First-principles data

α-cristobalite SiO2(101) with 4.9 single silanols per nm², etch step (*O)3Si(OH) + HF(g) + HF(g) → (*O)3SiF + HF(g) + H2O(g) (HF replacing OH, with a second HF as the proton's relay), 1.63 nm² cell
functional: HSE06-D3(BJ)//r²SCAN+rVV10
remark: not checked against measurements
total adsorption energy of both molecules before reaction, negative if bound: -1.10 eV
reaction energy at infinite separation of both reactants and products: -0.32 eV
ΔE from separated reactants to adsorbed products, prior to desorption: -1.64 eV
desorption energy (E_des) of both product molecules: 1.33 eV

Si(100) 2×1 with both atoms of every dimer bearing one H, etch step (*Si)2(*SiH)SiF + HF(g) + HF(g) → (*Si)(*SiH)SiF2 + *SiH + HF(g) (HF breaking the Si-Si back bond, with a second HF as the proton's relay), cell area 1.18 nm²
functional: rev-vdW-DF2//r²SCAN+rVV10
remark: not checked against measurements
total adsorption energy of both molecules before reaction, negative if bound: -0.70 eV
reaction energy at infinite separation of both reactants and products: -0.74 eV
ΔE from separated reactants to adsorbed products, prior to desorption: -0.99 eV
desorption energy of the product molecule: 0.25 eV

slab of Ge(110) whose top-layer atoms are each capped with one H, etch step (*Ge)(*GeH)2GeH + H2O(g) + H2O(g) → (*GeH)2GeH(OH) + *GeH + H2O(g) (H2O breaking the Ge-Ge back bond, with a second H2O as the proton's relay), in-plane cell area of 1.36 nm²
functional: rev-vdW-DF2//r²SCAN+rVV10
remark: not checked against measurements
total adsorption energy of the two co-adsorbed reactants (negative for exothermic adsorption): -0.50 eV
energy of reaction for infinitely separated reactants and products: 0.53 eV
ΔE on going from isolated reactants to isolated products at the preferred site among those tested: 0.48 eV
reaction energy before product desorption (relative to isolated reactants): 0.46 eV
desorption energy E_des of the volatile product: 0.07 eV